Computed values

| Crystal | Space group | System | Theory | Remark | Result |
|---|---|---|---|---|---|
| α-Al2O3 | R-3c | interstitial N, charge +3, no free-carrier scattering, averaged over directions | r²SCAN + T-matrix and Boltzmann transport | this method missed its lab check on dopants that give free carriers; the defect's scattering is probably a little low | κ_lat(300 K) at a defect concentration of 1×10¹⁷ cm⁻³ 39.5 W m⁻¹ K⁻¹; phonon heat conductivity for 1 × 10¹⁸ defects per cubic centimetre at 300 K 39.3 W m⁻¹ K⁻¹; 300 K lattice thermal conductivity at a defect density of 1E19 cm-3 37.6 W m⁻¹ K⁻¹; lattice thermal conductivity at 300 K for a defect concentration of 1 × 10²⁰ cm⁻³ 28.4 W m⁻¹ K⁻¹; lattice thermal conductivity (LTC) with 1 × 10^21 defects/cm^3 at T = 300 K 14.5 W m⁻¹ K⁻¹ |
| cubic RuAl | Pm-3m, No. 221 | vacancy-assisted scandium migration, on Al's site, paired with a vacancy of Al | optB86b-vdW on r²SCAN geometries | not checked against measurements; a structure wasn't relaxed in its final electronic state; an upper bound; activation energies built on it missed their lab check | E_m (3D) 3.13 eV; peak energy of the highest impurity–vacancy exchange step, measured from the most strongly bound impurity–vacancy pair 2.87 eV |
| Si–Ge bond cleavage in SiH2(GeH3)-GeH3 (a cluster model of SiGe) by F⁻ in aqueous solution | - | 4 further explicit waters, etchant at 1 mol/L, associative path | ωB97M-V/C-PCM//B3LYP-D4 | this method missed its lab check; no saddle was found, so a constrained structure stands in for it | Gibbs free energy of TS2 (Si–Ge bond cleavage) relative to the separated reactants at 25 °C 62.1 kJ mol⁻¹; TS3 free energy referenced to the free reactants (Si-O bond making, 25 °C) 66.0 kJ mol⁻¹ |
| bare rutile GeO2(110) | - | etch step Br2(g) → Br (on 1 Ge) + Br (on 1 O) (Br2 breaking its Br-Br bond), 1.07 nm² cell | transition-state theory on HSE06-D3(BJ)//r²SCAN+rVV10 | not checked against measurements; may be too low, as electrons may enter the slab's coarsely sampled conduction band; sensitive to the slab's thickness | log10(r/s⁻¹) for barrier crossing per vacant site from the gas at 1 Torr and 250 °C -3.6; log10(r/s⁻¹) for barrier crossing per vacant site from the gas at 1 Torr and 600 °C -1.4; log10 of the elementary-step rate constant in s⁻¹ from the adsorbed state at T = 25 °C -8.6; log10 of the elementary-step rate constant in s⁻¹ from the adsorbed state at T = 250 °C 0.2; log10 of the elementary-step rate constant in s⁻¹ from the adsorbed state at T = 600 °C 5.0 |
| splitting of surface-bound HCHO into surface-bound HCO and H on the ruthenium (0001) surface already carrying 1.9 ethylcyclopentadienyl ligands per square nanometer | - | 1.59 nm² cell | r²SCAN+rVV10//rev-vdW-DF2 | the same calculation in rev-vdW-DF2 missed its lab check on clean surfaces' barriers; an adsorbed state may be short-lived | E_a of the reverse step, with the products adsorbed apart as the reference 0.45 eV |
| gaseous NbH2 | - | name: niobium dihydride | G0W0@ωB97X-D3(BJ)//ωB97X-D3(BJ) | not checked against measurements | IE of occupied level 7, numbered from the top with degenerate levels merged 39.1 eV |
| tetragonal HfSiO4 | I41/amd, No. 141 | antimony on the hafnium site, net spin 1 μB at charge -4 and 0 μB at charge -5 | r2SCAN meta-GGA | one charge is never the lowest (negative U); it has rearranged away from the named sites; an unsure charge correction; such energies were too low in their lab check | vertical optical ionization energy, electron to the conduction band, initial charge state -5 1.62 eV; vertical optical emission energy, defect to valence band, charge -5 before capture 4.37 eV |
| hexagonal Co | P63/mmc, No. 194 | decohesion between adjacent (11-20) planes, cut between atomic planes 1.23 Å apart | DFT (PBEsol) | - | largest magnetic moment on any atom after rigid separation by 0.15 Å 1.68 Bohr magnetons; largest magnetic moment on any atom after rigid separation by 0.3 Å 1.72 Bohr magnetons; largest magnetic moment on any atom after rigid separation by 0.45 Å 1.76 Bohr magnetons; largest magnetic moment on any atom after rigid separation by 0.56 Å 1.78 Bohr magnetons; largest magnetic moment on any atom after rigid separation by 0.6 Å 1.79 Bohr magnetons; largest magnetic moment on any atom after rigid separation by 0.8 Å 1.83 Bohr magnetons |